Crystal, Space group, System, Functional, Result
InRbS2, R-3m, -, DFT (PBEsol), bulk elastic modulus 48 GPa
NiLaO3, Imma, +1.5% shear strain between [010] and [001], DFT (PBEsol), average DOS within approximately ±0.2 eV of the Fermi level 0.367 states/eV per atom; strain energy 0.595 meV per atom; shear component of the stress tensor 1.161 GPa
MoAg, P21/m, -, DFT (PBEsol), electron-phonon resistivity at 300 K 16 μΩ cm
In2Sr3O5Se, P4/mmm, -, HSE06 hybrid DFT, theoretical bandgap energy 1.8 eV
CuPd2In3, P4/mmm, -, HSEsol+SOC, theoretical bandgap energy 0.0 eV
Ni2Pt2GeSi, P4mm, -, r²SCAN+rVV10, average volume per atom 13 Å³/atom
Rb2KTlBr4, P2/m, -, r2SCAN meta-GGA, cell length a 8.299 Å; length of lattice vector b 4.798 Å; c lattice constant 8.324 Å; ρ 3.899 g cm⁻³; nearest-neighbor distance averaged over all atoms 3.364 Å; conventional unit-cell parameter β 109.4 °
Al3Ru2Mg, P4/mmm, -, PBEsol+DMFT, max. long-lived d moment (PM state) 0.000 μB; largest instantaneous d-shell moment m_inst 1.364 μB; mass enhancement factor 1.079